Pb4Mg2Se5Te (P-3m1, no. 164), (11-20) biaxial strain, ε = +2.4% by r²SCAN → electron band mass 0.28 m_0
Ca2MnSe3 (Cmcm), spins ferromagnetic by PBEsol → maximum spin magnetic moment on a single atom 3.959 μ_B
cobalt platinum nickel silicide CoPtNiSi3 (Pmm2, no. 25), uniaxially strained by -2.4% along [100] by PET-OMat-S (machine-learned potential) (remark: doubtful: it relaxed to a cell whose proportions differ from the given one's by over 8%) → strain energy 0.160 meV atom⁻¹, longitudinal stress in uniaxial tension (+) or compression (−) -0.208 GPa
strontium bismuth lead oxide SrBi2PbO6 (R3, no. 146) by SCAN → directionally averaged hole effective mass (harmonic mean) 5.493 m_0, optical transition energy (median) 5.535 eV
Zr5Se8Te2 (P3m1), -3% biaxial strain in the (0001) plane, other dimensions held by rev-vdW-DF2 → calculated E_gap 0.0 eV
PbTiAs2O8 (C2/m), +4.5% biaxial strain in the (010) plane, other dimensions held by PBEsol (remark: doubtful) → electron band mass 1.14 m_0
Ti-Mo-Al compound Ti3MoAl2 (P-3m1, no. 164), uniaxially strained by -0.75% along [0001] by PBEsol → strain energy 0.696 meV atom⁻¹, longitudinal stress in uniaxial tension (+) or compression (−) -1.849 GPa
Sn3SbO4F3 (R3, no. 146) by SevenNet-l3i5 (machine-learned potential) → formation energy per atom -1.7 eV per atom
Fe-Ga-Cd compound Fe3GaCd2 (P4/mmm, no. 123) by HSE06 → calculated E_gap 0.0 eV
hafnium titanium selenide HfTi3Se8 (C2/m, no. 12), P = 1 GPa by r²SCAN → density of electronic states g(E) within roughly 0.4 eV on either side of the Fermi level 0.203 states/eV per atom
Mn-Pd-Ni compound MnPd4Ni (P-1, no. 2) by PBEsol+DMFT → max. long-lived d moment (PM state) 4.017 μ_B, max. d-shell μ_inst 4.105 μ_B
BiAuF6 (Fm-3m) by MACE-MPA-0 (machine-learned potential) → modulus of rigidity (Hill average) 8.60 GPa, Young's modulus (Voigt–Reuss–Hill average) 24.71 GPa, VRH Poisson's ratio 0.436, longitudinal acoustic velocity (polycrystalline average) 3.863 km s⁻¹, isotropic aggregate V_S 1.301 km s⁻¹, Debye temperature derived from elastic moduli 159.1 K
CrMn3S6 (R-3) by PBEsol → net magnetization 0.5 μ_B/atom
Mn-Fe-Ni-Ga compound MnFeNi4Ga2 (P4/mmm, no. 123), uniaxially strained by +2% along [001] by PBEsol → volume 11 Å³ per atom
Ga5Al3Se7S (P3m1, no. 156), P = 2 GPa by r²SCAN → directionally averaged hole effective mass (harmonic mean) 0.479 m_0
Hf-Ni compound Hf4Ni3 (P6/mmm, no. 191) by MACE-MPA-0 (machine-learned potential) → bulk modulus 136 GPa